Calculated properties

Sr2Ca3IrPd (space group P-1)
functional: WC
electronic density of states near the Fermi level (within about 0.4 eV): 0.487 states/eV per atom

Pd2PtAl (space group P4/mmm)
functional: r2SCAN meta-GGA
electronic density of states near the Fermi level (within about 0.4 eV): 0.699 states/eV per atom
G_Hill: 67.16 GPa
aggregate Young's modulus Y (VRH): 181.6 GPa
ΔE_mix vs. Pm-3m Pt3Al and Pm-3m Pd3Al: -4.906 meV atom⁻¹
Poisson's ratio from the Hill-averaged bulk and shear moduli: 0.352
longitudinal sound velocity v_l (polycrystalline): 4.874 km s⁻¹

Ba2Cu3O5 (space group C2/m), Li(Cu) (4-fold site), substituted fraction x = 1/15
functional: r2SCAN+rVV10
electronic density of states near the Fermi level (within about 0.4 eV): 0.364 states/eV per atom

WVS2Se2 (space group P1), neutral Va(V) (next to 1 S and 5 Se), supercell of 24 atoms
functional: r2SCAN+D3(BJ)
electronic density of states near the Fermi level (within about 0.4 eV): 0.357 states/eV per atom